First-principles data

compound, symmetry, system, functional, C33 [GPa], C44 [GPa], Hill-averaged Poisson ratio, aggregate compressional wave velocity V_P [km s⁻¹], transverse elastic wave velocity in the polycrystal [km s⁻¹], elastic Debye temperature θ_D [K]
tetragonal MoN4Na2Si, "I-4, No. 82", on the lattice of Na2GeMoN4, r2SCAN meta-GGA, 111.9, 60.55, 0.212, 6.365, 3.847, 523.6